tetragonal BeZnTe2 (I-42d) (reaction: release_Te) was studied in the RPA on a reaction (on r2SCAN's orbitals), where its random-phase approximation (RPA) energy to liberate solid tellurium equals 1.11 eV per Te atom.